Simulation summary

compound & symmetry & case & theory & remark & result \\
\hline
bare GaN(10-10) & - & Cl atom (bonded to Si; Cl-Si 2.03 Å) of intact adsorbed Si2Cl6, coverage 1.01 per nm² & HSE06 ΔSCF on r2SCAN+rVV10 geometries & its lab check passed, but had no case like this; partly dissociated, with a bond stretched by over 18%; at best metastable, as a reacted form is lower & core-level Cl 2p3/2 binding energy (from the vacuum level of the adsorbate-free surface, calibrated to one measured line) 205.26 eV \\
h-BN & - & O–B complex (ON–BN), at the measured lattice, charge 0, spin 1/2, about C1 symmetry, nucleus: B with 2 N at 1.44 to 1.46 Å and 1 B at 1.57 Å, 1.57 Å from the atom with the most spin & HSE06 & - & quadrupole coupling eQVzz/h of ¹¹B 4.48 MHz; field-gradient asymmetry η 0.60; net spin on the atom (in its Voronoi cell) 0.080 electrons; net s spin on the atom (in its PAW sphere) -0.001 electrons; net p spin on the atom (in its PAW sphere) 0.026 electrons \\
PtSe$_2$ under SnSSe (Se-Sn-S from the bottom), AbC AcB-stacked bilayer & - & stacking sequence read from the bottom up, capital letters denote anions, lattice-matched by strain & rev-vdW-DF2 & not checked against measurements & valence band maximum relative to the vacuum above -5.885 eV; conduction band minimum relative to the vacuum above -5.670 eV \\
BH$_3$* dissociation into BH$_2$* + H* on the Ru(10$\bar{1}$5) surface at an acac coverage of 1.8 nm⁻² & - & 1.69 nm² cell, acac: acetylacetonate & harmonic transition-state theory on optB88-vdW//rev-vdW-DF2 & the same calculation in rev-vdW-DF2 missed its lab check on clean surfaces' barriers; the barrier may be too high, as the path starts above the reactants' lowest state & log10 of the forward rate constant in s⁻¹ (200 °C) 9.0; log10 of the forward rate constant in s⁻¹ (300 °C) 9.8; log10 of the forward rate constant in s⁻¹ (400 °C) 10.3; log10 of the backward rate constant in s⁻¹ (300 °C, per site at unit coverages) 4.6 \\
In-Zn-O in the amorphous phase (In:Zn at. ratio 5:1) & - & O atom (bonded to 4 In; to 3 In without the defect; 3.33 Å from the defect) at an O vacancy holding two H (charge +2; as one H on metal and a hydroxyl; the missing O was bonded to 2 In and 1 Zn; nearest metals Zn at 1.9 Å, In at 2.3 Å, In at 2.5 Å, Zn at 2.7 Å and In at 3.4 Å) & HSE06 on r2SCAN geometries & such values missed their lab check; a learned potential made the glass & quadrupole coupling C_Q of ¹⁷O -2.39 MHz \\
ZnSe (F-43m) with Na replacing 1.56% of the Zn atoms (3.4×10²⁰ cm⁻³) & - & non-SOC calculation, ordered array of neutral impurities, host at its undoped r2SCAN lattice constants & LAK on r2SCAN geometries & not checked against measurements & Fermi level below the valence band edge (undoped host with as many holes in jellium) 0.089 eV \\
amorphous multicomponent oxide with In, Ga and Zn cations in a mole ratio of 1:1:2 & - & Ga atom (bonded to 4 O at 1.82 to 1.94 Å), sample 7, generated by quenching, no defect introduced & LAK on r2SCAN geometries & such values missed their lab check; a learned potential made the glass & quadrupole coupling C_Q of ⁷¹Ga 21.0 MHz \\
zinc- and hafnium-codoped wurtzite Al$_{0.67}$Sc$_{0.33}$N, with 4.17% and 4.17% of cation sites occupied, respectively & - & zero external stress, single Al$_{28}$Sc$_{16}$Hf$_2$Zn$_2$N$_{48}$ SQS cell, concerted ferroelectric switching via layered hexagonal geometry & PBEsol & the same calculation in r2SCAN+rVV10 missed its lab check; real films switch at far lower fields & intrinsic coercive field from the path's steepest slope (forward) 6.2 MV/cm; intrinsic coercive field from the path's steepest slope (backward) 5.3 MV/cm \\
V_O–H complex with a single H in low-density a-InGaZnO$_4$ (density 5.53 g/cm³) & - & mean value over the sites & HSE06 + transition-state theory with r2SCAN prefactors & a learned potential made the glass; not checked against measurements & log10 of the lowest-barrier hop's rate per second (charge +1, H moves among the metals, at 100 °C) -4.9; log10 of the lowest-barrier hop's rate per second (charge +1, H moves among the metals, at 250 °C) 0.4; log10 of the lowest-barrier hop's rate per second (charge +1, H moves among the metals, at 400 °C) 3.3 \\
adsorbate-free Ti(0001) & - & reaction TiCl4 → TiCl3* + Cl* (dissociative adsorption), periodic surface cell, 1.19 nm² & r2SCAN+rVV10 & other bonds change too; r2SCAN+rVV10's magnetism here may be an artefact & zero-point correction to the transition-state energy (relative to the separated reactants) 0.00 eV; zero-point correction to the reaction energy (from the separated reactants to the product) 0.00 eV \\
reaction CH3OH* → CH3* + OH* on Rh(211) precovered with 1.7 hfac per nm² & - & 1.78 nm² cell, hfac: hexafluoroacetylacetonate & harmonic transition-state theory on RPBE//rev-vdW-DF2 & the layer has a lower arrangement that the search missed; the search may have missed a lower arrangement of the layer; any barrier to entering the layer is left out & log10 of the reaction probability per collision from the gas (300 °C, if the layer doesn't block it) -12.6 \\
adsorbate-free Ta(110) & - & surface Ta atom (bonded to 10 Ta, and to Cl and Si of the adsorbate; 0.1 Å above the adsorbate-free surface's top heavy atom; one of 2 alike) beside reacted SiH2Cl2 (split into SiH (on Ta), H (on Ta) and 2 × Cl (on Ta)), surface coverage 0.81 nm⁻² & r2SCAN ΔSCF on r2SCAN+rVV10 geometries & its lab check passed, but had no case like this; other products may be lower & core-level Ta 4f7/2 binding energy (from the Fermi level, calibrated to one measured line) 22.20 eV; core-level Ta 4f7/2 binding-energy shift (relative to the substrate's own line) 0.64 eV; initial-state part of the Ta 4f7/2 shift (relative to the substrate's own line) 0.73 eV; final-state (screening) part of the Ta 4f7/2 shift (relative to the substrate's own line) -0.09 eV \\
the reaction 4 Ni2Al3(s) + [Al(N(CH3)2)3]2(g) → 8 NiAl(s) + 6 AlN(s) + 3 C(s) + 9 CH4(g) & - & - & RPBE//rev-vdW-DF2 & this method missed its lab check, putting depositions too far uphill & electronic reaction energy -16.14 eV; reaction free energy with each gas at 1 bar (200 °C) -21.69 eV; reaction free energy with each gas at 1 bar (300 °C) -22.67 eV; reaction free energy with each gas at 1 bar (400 °C) -23.63 eV \\
N substituting for O, with H added, near the a-HfO$_2$/a-InGaZn$_4$O$_7$ interface & - & distance from interface 1 into the amorphous InGaZn$_4$O$_7$: 2.7 Å & r2SCAN & one site in one model; includes a wider rearrangement of the stack; an unsure charge correction; its depth differs with its charge; the passivant doesn't stay bonded at the defect; not checked against measurements & binding energy (positive if bound) relative to interstitial H 5.8 Å into the amorphous InGaZn4O7 (Fermi level at the VBM of amorphous InGaZn4O7) 0.19 eV; binding energy (positive if bound) relative to interstitial H 5.8 Å into the amorphous InGaZn4O7 (Fermi level at mid-gap of amorphous InGaZn4O7) 0.46 eV \\
initially clean Al(111) with 10.9 H atoms added per nm² & - & recoil ejection of AlH from the surface, 4.123 eV outward normal kick, whole AlH moiety, anchored by 3 Al-Al and 3 Al-H back-bonds, Al 1.58 Å below the highest atom, 0.83 nm² cell, 0 K, 1 trajectory & r2SCAN molecular dynamics & the fragment may still share charge with the slab where its flight was stopped & gain in potential energy (at 9.92 fs) 0.40 eV; gain in potential energy (at 21.53 fs) 1.33 eV; gain in potential energy (at 36.63 fs) 2.09 eV; gain in potential energy (at 52.77 fs) 2.59 eV; gain in potential energy (at 69.83 fs) 2.96 eV; gain in potential energy (at 94.53 fs) 3.01 eV \\
Pd$_2$Al$_3$ & #164 & free-standing [10$\bar{1}$0] NW (diameter 1.03 nm), Al$_{22}$Pd$_{16}$ per period, 38 atoms in total & RPBE on rescaled r2SCAN geometries & this method missed its lab check on elements' work functions & work function 4.23 eV \\